Calculated properties

1. *MoO2Cl2 → *MoO2Cl + *Cl on C2H5*-precovered Mo(110), 3.6 C2H5* nm⁻², 1.12 nm² cell: r2SCAN+rVV10//rev-vdW-DF2 (remark: the same calculation in rev-vdW-DF2 missed its lab check on clean surfaces' barriers; no saddle, and the path may rise further) energy of the highest point on the proposed path relative to the gas-phase reactant -4.89 eV
2. SiHI3* ⟶ SiHI2* + I* at the Si-terminated (011) facet of RhSi (MnP structure type, lattice constants b < a < c): RPBE//rev-vdW-DF2 (remark: no saddle was found on the path; the top lies below the separated reactants or products) energy of the highest point on the proposed path relative to the gas-phase reactant 0.21 eV
3. Co(CO)4(a) → Co(CO)3(a) + CO(a), CoSi(100), Co/Si termination: RPBE//rev-vdW-DF2 (remark: it probably has a faster way to split; no saddle was found on the path; a reactant or product has no intact minimum) energy of the highest point on the proposed path relative to the gas-phase reactant -1.41 eV
4. scission of surface-bound Zn(C2H5)2 into surface-bound Zn(C2H5) and C2H5 on Cu(111): r2SCAN+rVV10//rev-vdW-DF2 (remark: the same calculation in rev-vdW-DF2 missed its lab check; it probably has a faster way to split; no saddle, as the path falls straight to the products; a reactant or product has no intact minimum) energy of the highest point on the proposed path relative to the gas-phase reactant -1.25 eV